Simulation summary

Compound & Symmetry & Functional & Result \\
\hline
Zr$_8$Mg & I4/mmm, tetragonal & r2SCAN & unscreened plasma frequency 2.62 eV; rms Fermi velocity ⟨v_F²⟩^(1/2) 2.46 ×10⁵ m/s; ρ$_{0λ}$ product 19.5 ×10⁻¹⁶ Ω m²; minimum plasma frequency 2.32 eV; largest principal plasma frequency 2.75 eV; ρλ product along the best axis 18.0 ×10⁻¹⁶ Ω m² \\
Zn$_2$PdSrSi & Imm2, orthorhombic & r2SCAN & unscreened plasma frequency 4.97 eV; rms Fermi velocity ⟨v_F²⟩^(1/2) 6.52 ×10⁵ m/s; ρ$_{0λ}$ product 14.6 ×10⁻¹⁶ Ω m²; minimum plasma frequency 4.40 eV; largest principal plasma frequency 5.34 eV; ρλ product along the best axis 12.9 ×10⁻¹⁶ Ω m² \\
Ta3NbC4 & Cmmm & r2SCAN & unscreened plasma frequency 7.29 eV; rms Fermi velocity ⟨v_F²⟩^(1/2) 8.60 ×10⁵ m/s; ρ$_{0λ}$ product 8.15 ×10⁻¹⁶ Ω m²; minimum plasma frequency 7.02 eV; largest principal plasma frequency 7.48 eV; ρλ product along the best axis 7.79 ×10⁻¹⁶ Ω m² \\
Y2Fe & I4/mmm & r2SCAN+rVV10 & unscreened plasma frequency 3.02 eV; rms Fermi velocity ⟨v_F²⟩^(1/2) 2.72 ×10⁵ m/s; ρ$_{0λ}$ product 17.0 ×10⁻¹⁶ Ω m²; minimum plasma frequency 2.54 eV; largest principal plasma frequency 3.23 eV; ρλ product along the best axis 15.4 ×10⁻¹⁶ Ω m² \\
Ti2VNi & P4/mmm & r2SCAN & unscreened plasma frequency 2.84 eV; rms Fermi velocity ⟨v_F²⟩^(1/2) 2.26 ×10⁵ m/s; ρ$_{0λ}$ product 16.1 ×10⁻¹⁶ Ω m²; minimum plasma frequency 2.63 eV; largest principal plasma frequency 2.95 eV; ρλ product along the best axis 14.8 ×10⁻¹⁶ Ω m² \\
Au$_2$Pd$_3$Ta & Cmmm, orthorhombic & r2SCAN & unscreened plasma frequency 3.25 eV; rms Fermi velocity ⟨v_F²⟩^(1/2) 4.44 ×10⁵ m/s; ρ$_{0λ}$ product 23.8 ×10⁻¹⁶ Ω m²; minimum plasma frequency 2.42 eV; largest principal plasma frequency 4.01 eV; ρλ product along the best axis 18.5 ×10⁻¹⁶ Ω m² \\
Pd$_8$CrV$_2$ & C2/m, monoclinic & r2SCAN & unscreened plasma frequency 2.64 eV; rms Fermi velocity ⟨v_F²⟩^(1/2) 2.50 ×10⁵ m/s; ρ$_{0λ}$ product 20.2 ×10⁻¹⁶ Ω m²; minimum plasma frequency 2.29 eV; largest principal plasma frequency 2.81 eV; ρλ product along the best axis 18.0 ×10⁻¹⁶ Ω m² \\
ZnRh$_4$Ca$_2$As$_3$ & P$\bar{4}$m2, tetragonal & r2SCAN & unscreened plasma frequency 3.61 eV; rms Fermi velocity ⟨v_F²⟩^(1/2) 4.36 ×10⁵ m/s; ρ$_{0λ}$ product 18.0 ×10⁻¹⁶ Ω m²; minimum plasma frequency 3.45 eV; largest principal plasma frequency 3.69 eV; ρλ product along the best axis 17.1 ×10⁻¹⁶ Ω m² \\
Ir$_4$NbCa$_2$Ge$_3$ & P$\bar{4}$m2, tetragonal & r2SCAN & unscreened plasma frequency 2.69 eV; rms Fermi velocity ⟨v_F²⟩^(1/2) 2.64 ×10⁵ m/s; ρ$_{0λ}$ product 21.8 ×10⁻¹⁶ Ω m²; minimum plasma frequency 1.40 eV; largest principal plasma frequency 3.14 eV; ρλ product along the best axis 16.0 ×10⁻¹⁶ Ω m² \\
GaBa$_4$Sb$_4$ & P4$_2$/nmc, tetragonal & r2SCAN+rVV10 & unscreened plasma frequency 1.80 eV; rms Fermi velocity ⟨v_F²⟩^(1/2) 2.91 ×10⁵ m/s; ρ$_{0λ}$ product 45.8 ×10⁻¹⁶ Ω m²; minimum plasma frequency 1.75 eV; largest principal plasma frequency 1.82 eV; ρλ product along the best axis 44.6 ×10⁻¹⁶ Ω m² \\
PtPd$_4$Nb$_5$ & P4/mmm, tetragonal & r2SCAN & unscreened plasma frequency 6.06 eV; rms Fermi velocity ⟨v_F²⟩^(1/2) 5.61 ×10⁵ m/s; ρ$_{0λ}$ product 8.17 ×10⁻¹⁶ Ω m²; minimum plasma frequency 5.19 eV; largest principal plasma frequency 6.45 eV; ρλ product along the best axis 7.30 ×10⁻¹⁶ Ω m² \\
Sr2Pt6SiAs & R-3m & r2SCAN & unscreened plasma frequency 3.70 eV; rms Fermi velocity ⟨v_F²⟩^(1/2) 5.64 ×10⁵ m/s; ρ$_{0λ}$ product 21.8 ×10⁻¹⁶ Ω m²; minimum plasma frequency 2.44 eV; largest principal plasma frequency 4.20 eV; ρλ product along the best axis 17.2 ×10⁻¹⁶ Ω m² \\
GaRhMn & P6$_3$/mmc, hexagonal & r2SCAN & unscreened plasma frequency 4.88 eV; rms Fermi velocity ⟨v_F²⟩^(1/2) 5.85 ×10⁵ m/s; ρ$_{0λ}$ product 12.6 ×10⁻¹⁶ Ω m²; minimum plasma frequency 3.86 eV; largest principal plasma frequency 5.32 eV; ρλ product along the best axis 10.7 ×10⁻¹⁶ Ω m² \\
AgS & Cmcm, orthorhombic & r2SCAN & unscreened plasma frequency 3.08 eV; rms Fermi velocity ⟨v_F²⟩^(1/2) 5.04 ×10⁵ m/s; ρ$_{0λ}$ product 26.7 ×10⁻¹⁶ Ω m²; minimum plasma frequency 0.90 eV; largest principal plasma frequency 3.75 eV; ρλ product along the best axis 17.9 ×10⁻¹⁶ Ω m² \\
Ga$_4$IrRh$_3$Sr$_2$ & P$\bar{4}$m2, tetragonal & r2SCAN & unscreened plasma frequency 3.46 eV; rms Fermi velocity ⟨v_F²⟩^(1/2) 4.85 ×10⁵ m/s; ρ$_{0λ}$ product 21.0 ×10⁻¹⁶ Ω m²; minimum plasma frequency 2.15 eV; largest principal plasma frequency 3.96 eV; ρλ product along the best axis 16.3 ×10⁻¹⁶ Ω m² \\
CrMoB$_2$ & I$\bar{4}$m2, tetragonal & r2SCAN & unscreened plasma frequency 2.32 eV; rms Fermi velocity ⟨v_F²⟩^(1/2) 2.58 ×10⁵ m/s; ρ$_{0λ}$ product 26.0 ×10⁻¹⁶ Ω m²; minimum plasma frequency 2.06 eV; largest principal plasma frequency 2.44 eV; ρλ product along the best axis 23.4 ×10⁻¹⁶ Ω m² \\
CoZr$_2$ & Pnma, orthorhombic & r2SCAN & unscreened plasma frequency 3.14 eV; rms Fermi velocity ⟨v_F²⟩^(1/2) 3.00 ×10⁵ m/s; ρ$_{0λ}$ product 16.4 ×10⁻¹⁶ Ω m²; minimum plasma frequency 2.37 eV; largest principal plasma frequency 3.69 eV; ρλ product along the best axis 12.8 ×10⁻¹⁶ Ω m² \\
BiZnFr & P$\bar{6}$m2, hexagonal & r2SCAN+rVV10 & unscreened plasma frequency 0.62 eV; rms Fermi velocity ⟨v_F²⟩^(1/2) 6.17 ×10⁵ m/s; minimum plasma frequency 0.06 eV; largest principal plasma frequency 0.76 eV; ρλ product along the best axis 803 ×10⁻¹⁶ Ω m² \\
Cu$_{10}$Ni$_2$La & Fmmm, orthorhombic & r2SCAN & unscreened plasma frequency 3.97 eV; rms Fermi velocity ⟨v_F²⟩^(1/2) 3.89 ×10⁵ m/s; ρ$_{0λ}$ product 13.3 ×10⁻¹⁶ Ω m²; minimum plasma frequency 3.66 eV; largest principal plasma frequency 4.46 eV; ρλ product along the best axis 11.0 ×10⁻¹⁶ Ω m² \\
Sn$_2$Ag$_5$Te$_7$ & C2, monoclinic & r2SCAN+rVV10 & unscreened plasma frequency 1.89 eV; rms Fermi velocity ⟨v_F²⟩^(1/2) 3.47 ×10⁵ m/s; ρ$_{0λ}$ product 51.5 ×10⁻¹⁶ Ω m²; minimum plasma frequency 1.56 eV; largest principal plasma frequency 2.07 eV; ρλ product along the best axis 42.8 ×10⁻¹⁶ Ω m² \\
YPtCuAl2 & I4mm & r2SCAN & unscreened plasma frequency 5.64 eV; rms Fermi velocity ⟨v_F²⟩^(1/2) 6.46 ×10⁵ m/s; ρ$_{0λ}$ product 10.8 ×10⁻¹⁶ Ω m²; minimum plasma frequency 4.61 eV; largest principal plasma frequency 6.09 eV; ρλ product along the best axis 9.15 ×10⁻¹⁶ Ω m² \\
CdAg$_2$Cs$_3$Br$_9$ & P$\bar{3}$m1, trigonal & r2SCAN+rVV10 & unscreened plasma frequency 1.65 eV; rms Fermi velocity ⟨v_F²⟩^(1/2) 3.87 ×10⁵ m/s; ρ$_{0λ}$ product 75.5 ×10⁻¹⁶ Ω m²; minimum plasma frequency 1.43 eV; largest principal plasma frequency 1.76 eV; ρλ product along the best axis 67.6 ×10⁻¹⁶ Ω m² \\
CaRhAu & Imma & r2SCAN & unscreened plasma frequency 4.05 eV; rms Fermi velocity ⟨v_F²⟩^(1/2) 4.12 ×10⁵ m/s; ρ$_{0λ}$ product 13.8 ×10⁻¹⁶ Ω m²; minimum plasma frequency 3.83 eV; largest principal plasma frequency 4.46 eV; ρλ product along the best axis 12.3 ×10⁻¹⁶ Ω m² \\
SnCdCa & P$\bar{6}$2m, hexagonal & r2SCAN & unscreened plasma frequency 1.29 eV; rms Fermi velocity ⟨v_F²⟩^(1/2) 3.72 ×10⁵ m/s; ρ$_{0λ}$ product 125 ×10⁻¹⁶ Ω m²; minimum plasma frequency 1.23 eV; largest principal plasma frequency 1.32 eV; ρλ product along the best axis 113 ×10⁻¹⁶ Ω m² \\